Q: What does r2SCAN meta-GGA give for amorphous Zr50Mo28Ni12B10 (remark: a learned potential made the glass)?
A: The mass per unit volume is 7.488 g/cm3, the mean coordination is 12.117, the average bond distance is 2.946 Å and the formation energy is -0.028 eV/atom.